Computed values

r2SCAN+rVV10 run on bare cubic TaN(100), distorted, HfCl4 adsorbed on a full inhibitor layer of pyridine (bound by pyridine → C5H4N* + ½ H2; 5.2 per nm²), supercell area of 1.54 nm² (remark: its electronic state is in doubt; the ideal slab's distortion is peculiar to this cell; the reference layer relaxed to a lower form) finished: nearest-neighbour distance from the molecule's Hf to inhibitor H = 3.19 Å, elevation of the precursor's Hf above the highest non-hydrogen atom of the undisturbed layer = 3.9 Å, Bader net charge of the adsorbate = -0.18 e
r2SCAN+rVV10 run on bare Cu(111), (cyclopentadienyl)tris(dimethylamido)hafnium adsorbed on a full inhibitor layer of butyltrihydroxysilane (bound by Si(nBu)(OH)3 → SiC4H11O3* + ½ H2; 5.4 per nm²), less one molecule per cell,, 1.48 nm² cell (remark: the reference layer relaxed to a lower form) finished: nearest-neighbour distance from the molecule's Hf to inhibitor H = 3.18 Å, elevation of the precursor's Hf above the highest non-hydrogen atom of the undisturbed layer = 3.6 Å, Bader net charge of the adsorbate = 0.01 e
r2SCAN+rVV10 run on hydroxylated monoclinic HfO2(-111) surface with 2.3 terminal and 2.3 bridging OH groups per nm², HfCl4 adsorbed on a full inhibitor layer of aniline (bound by aniline + OH* → C6H6N* + H2O; 4.6 per nm²), supercell area of 1.31 nm² finished: nearest-neighbour distance from the molecule's Hf to inhibitor H = 3.13 Å, elevation of the precursor's Hf above the highest non-hydrogen atom of the undisturbed layer = 3.3 Å, Bader net charge of the adsorbate = 0.00 e